r2SCAN+rVV10 gives Cs3Ra2SbBr4 [R-3m] a calculated electronic band gap of 1.21 eV.